- Zn4Cu3Ir2 (No. 12): DFT-r2SCAN shear modulus 43.8 GPa, Young's modulus 121 GPa, Poisson ratio 0.38, density 11.9 g/cm³, hydrostatic bulk modulus 174 GPa, universal anisotropy index 7.0
- ordered Ba0.5Sr0.5As2 (No. 6): r²SCAN+rVV10 resistivity times mean free path along worst axis 506 ×10⁻¹⁶ Ω m²
- PdGeRuO6 (P42nm): DFT-r2SCAN field gradient Vzz (Ge) -3.00 ×10²¹ V/m², field gradient's asymmetry (Ge) 0.70, quadrupole coupling size (Ge) 14.2 MHz, highest NQR line (Ge) 2.27 MHz, field gradient Vzz (Ru) 15.1 ×10²¹ V/m², field gradient's asymmetry (Ru) 0.09
- C6H6Br2O3 (No. 15): r²SCAN+rVV10 electron mass (along b) 1.7 m_e, electron mass (at 2° from a) 4.6 m_e, electron mass (at 2° from the normal to the ab plane) 38 m_e
- AgPd4W (No. 47): DFT-r2SCAN resistivity times mean free path along worst axis 19.4 ×10⁻¹⁶ Ω m²
- Ir5Ni2Co2 (No. 12): DFT-r2SCAN sizes of spin moments (with spin-orbit coupling, Co) 2.05 μB, sizes of spin moments (with spin-orbit coupling, Ni) 0.74 μB, net spin moment (with spin-orbit coupling) 6.67 μB per formula unit
- AuYTe2 (No. 38): r²SCAN+rVV10 unscreened plasma energy of free electrons 4.89 eV, least unscreened plasma energy over polarisations 0.32 eV, lowest plasmon 15.48 eV, interband onset 0.48 eV, sunlight absorbed by an opaque piece 51 %, daylight through a 10 nm film 40 %
- V4Rh3Pt2 (C2/m): DFT-r2SCAN largest spin moment within a sphere 1.12 μB
- YHTe (No. 187): DFT-r2SCAN electron density of states mass 1.2 m_e, effective density of conduction states at 300 K 3.5e+19 per cm³, distance to the next conduction band 0.00 eV, hole mass 0.24 m_e, hole density of states mass 0.30 m_e, effective density of valence states at 300 K 4e+18 per cm³
- AlCu2Ba6 (No. 71): DFT-r2SCAN net magnetic moment 0.01 μB/atom
- Cu2SrSi2 (No. 139): DFT-r2SCAN states at the Fermi level per eV per atom of its element (Sr 4d) 0.30, states at the Fermi level per eV per atom of its element (Cu 3d) 0.12, states at the Fermi level per eV per atom of its element (Si 3p) 0.39
- Au5PtBa12 (No. 12): r²SCAN+rVV10 net magnetic moment 0.06 μB/atom
- Bi5CoFe4O15 (P1): r²SCAN+U formation energy -1.48 eV/atom
- AlScMgS4 (No. 74): DFT-r2SCAN elastic constant (C44) 50.0 GPa, elastic constant (C55) 50.7 GPa, elastic constant (C66) 31.7 GPa
- PaLuBa2O6 (No. 225): DFT-r2SCAN r2SCAN gap without the coupling 3.62 eV
- Bi2PdLa (No. 129): r²SCAN+rVV10 band centre from the Fermi level (filled shells, Bi 6s) -10.91 eV, electrons per atom (filled shells, Bi 6p) 3.3, band centre from the Fermi level (filled shells, Bi 6p) -2.56 eV